Q: What does DFT (PBEsol) give for Mg4Zn3O7 in I4/mmm, tetragonal?
A: The theoretical smallest direct gap is 2.826 eV.

Q: What does r2SCAN meta-GGA give for Sc8Te7S5 in C2 (on the lattice of Sc8Se7S5)?
A: The density of states within about 0.4 eV of the Fermi level is 0.077 states/eV per atom.

Task: estimate the OFR2 result for TaIrRhZn in I-4m2, tetragonal.
Answer: volume 14.5 Å³ per atom

Task: estimate the r2SCAN meta-GGA result for TaVO5 in P-1.
Answer: formation energy -2.74 eV per atom